First-principles data

Task: estimate the DFT-PBEsol result for the CsTlO₂ (112̄0) surface (R3̄m, No. 166) (5.3 Å slab).
Answer: theoretical minimum vertical band gap 1.700 eV

Task: estimate the DFT-HSE06 result for Br_F (next to 8 F and 4 La) in LaF₃ (P3̄c1, No. 165) (1 of 18 replaced).
Answer: length of lattice vector a 7.392 Å, c-axis length 7.734 Å, mean dopant-site bond length (CN = 12) 2.986 Å and relative variation of the volume per atom 7.261 %

Q: What does DFT-HSE06 give for Tl5AgO2S (P4/mmm)?
A: The D(E) averaged from about 0.4 eV below to about 0.4 eV above E_F is 0.073 states/eV per atom.

Task: estimate the HISS result for CoIn (P6/mmm).
Answer: magnetic moment 0.84 Bohr magnetons per atom